Formula	Space group	System	Theory	Remark	Result
hexagonal W-Mo-Ir-Co compound WMoIr3Co3	P-6m2, no. 187	neutral vacancy on the Co sublattice (VCo), supercell of 24 atoms	r2SCAN	doubtful	net spin magnetic moment per cell 10.35 Bohr magnetons
tetragonal calcium rhodium silicide CaRhSi	P4/nmm, no. 129	(100) facet, 10.2 Å thick film	mBEEF	-	density of electronic states g(E) within roughly 0.2 eV on either side of the Fermi level 0.558 states/eV per atom
cubic lithium platinum hydride Li2PtH6	Fm-3m, no. 225	(111) facet, 3.8 Å thick film	HSE06	-	calculated bandgap energy 4.84 eV
monoclinic ordered PdGe0.25Si0.75	Pm, no. 6	Zn at the Si position (ZnSi) (site 3 of 3), sublattice concentration 1/12	r2SCAN	-	substitution energy E_sub -0.38 eV